First-principles data

DFT-PBEsol predicts that TaPd6Sb (P4/mmm) (remark: without LO-TO splitting) has a highest zone-center phonon of 207 cm-1. PET-MAD-S 1.6 (machine-learned potential) gives Rb₅BrI₄ (I4/mmm, #139) an elastic constant C44 of 3.92 GPa, a Poisson's ratio (Hill average) of 0.243, a longitudinal speed of sound in a polycrystal of 2.366 km/s, a transverse speed of sound in a polycrystal of 1.379 km/s and an elastic Debye temperature of 124.5 K. DFT-r2SCAN gives Be₂SSe (P4̄m2, #115) (-1% biaxial strain in the (100) plane) a lowest optical phonon at the zone centre (negative if imaginary) of 192.3 cm⁻¹, a mean lattice thermal conductivity at 300 K of 83.31 W/(m K), a lattice thermal conductivity across the c axis at 300 K of 89.92 W/(m K), a lattice thermal conductivity along the c axis at 300 K of 70.09 W/(m K) and a mean lattice thermal conductivity at 300 K with a single isotope of each element of 109.8 W/(m K). PBEsol+SOC gives MgNiO₂ (P4/mmm, #123) a magnetic moment of 0.10 μB/atom.